Computed values

Crystal, Space group, System, Functional, Remark, Substitution energy E_sub [eV]
AgAlSTe, "I212121, no. 24", "substitutional selenium on the tellurium site, substituted fraction x = 1/8", GGA-PBEsol, -, -0.65
ZrAuCu, P-6m2, "Zn substituting for Cu, 1 in 12", GGA-PBEsol, -, -0.42
Pd7SnSb2, "Fmmm, no. 69", "substitutional cadmium on the antimony site, substituted fraction x = 1/6", SOGGA, doubtful: it includes the strain energy of another functional's geometry, 0.99
Y2RuFeSi2, "P-4m2, no. 115", "substitutional lead on the silicon site, substituted fraction x = 1/8", GGA-PBEsol, -, 2.08